## Sr2CaAs2 (strontium calcium arsenide) (No. 72)
HSE results
computed band gap: 1.67 eV